Simulation summary

| crystal | space group | method | result |
|---|---|---|---|
| LuAgSe2 | P212121 | r2SCAN meta-GGA | first-stage gravimetric selenium release capacity 9.0 % |
| CsBa<sub>2</sub>Bi | R-3m | r2SCAN+rVV10 | ρ 3.47 g/cm3; cohesive energy (E<sub>coh</sub>) 2.54 eV/atom |